Simulation summary

DFT-r2SCAN predicts that tetragonal La2Sc2Pt2O (I4/mmm, No. 139) has a nearest neighbours (Sc–O) of 2.21 Å, a nearest neighbours (La–O) of 2.68 Å and a nearest neighbours (Sc–Pt) of 2.85 Å.